Calculated properties

formula	space group	system	theory	result
Mg6Se5O	P31m	-	PET-OMAD-S+D3(BJ) (machine-learned potential)	GH 16.56 GPa; modulus of elasticity (Hill average) 45.34 GPa; highest Γ-point phonon frequency of the simulation cell 494.6 1/cm; Poisson's ratio νH in the Hill approximation 0.369; longitudinal acoustic velocity (polycrystalline average) 4.794 km/s; S-wave velocity of the polycrystalline material 2.185 km/s
BaCaZnS3 (barium calcium zinc sulfide)	Cmcm	-	r2SCAN meta-GGA	atomic volume 24.6 A^3/atom
La2AlSi2 (lanthanum aluminum silicide)	Immm	on the lattice of La2InSi2	HSE03+SOC	D(E) averaged from about 0.2 eV below to about 0.2 eV above EF 0.592 states/eV per atom
intermetallic Zr2NbMo5	C2/m	-	r2SCAN meta-GGA	average distance from the Zr site to its 14 nearest neighbors 3.002 angstrom
In2B2P3As	R3m	-	HISS	atomic volume 18.4 A^3/atom
RbCdPO4	I-4	-	DFT (PBEsol)	effective mass of electrons 0.54 m₀
Ba2BN2Br	R-3m	-	DFT (PBEsol)	atomic volume 24.6 A^3/atom
KGaSnSeS3	P1	-	r2SCAN meta-GGA	atomic volume 28.9 A^3/atom
NaFeS3	R-3	-	r2SCAN meta-GGA	length of lattice vector a 5.957 angstrom; unit-cell edge length c 18.65 angstrom; mass density 3.043 g/cc; mean NN distance 2.341 angstrom; distance from sodium to the closest atom in its first coordination shell 2.872 angstrom; largest Na–ligand distance in the first coordination shell 3.371 angstrom
fluorite-type CrO2	Fm-3m	-	r2SCAN meta-GGA	maximum spin magnetic moment on a single atom 2.045 μ_B
Sr3GeO	Imma	on the lattice of Ba3GeO	r2SCAN meta-GGA	theoretical min. direct gap 0.488 eV
Ba2CaSr3F6 (barium calcium strontium fluoride)	C2/m	-	r2SCAN meta-GGA	atomic volume 26.2 A^3/atom